Sr2Pd4In3Ge (P-4m2) was studied in r²SCAN, where its Pd 4d PDOS per atom integrated over occupied states equals 9.4, its barycentre of the filled part of the Pd 4d band referenced to the Fermi energy equals -3.11 eV, its In 5s PDOS per atom integrated over occupied states equals 1.3, its barycentre of the filled part of the In 5s band referenced to the Fermi energy equals -5.71 eV, its In 5p PDOS per atom integrated over occupied states equals 2.2 and its barycentre of the filled part of the In 5p band referenced to the Fermi energy equals -2.48 eV.
C6H4KN3O3S (P212121) was studied in r2SCAN+rVV10, where its K 3p PDOS per atom integrated over occupied states equals 6.0, its occupied K 3p band center relative to the valence band maximum equals -11.61 eV, its C 2p PDOS per atom integrated over occupied states equals 2.9, its occupied C 2p band center relative to the valence band maximum equals -4.76 eV, its O 2p PDOS per atom integrated over occupied states equals 4.9 and its occupied O 2p band center relative to the valence band maximum equals -2.87 eV.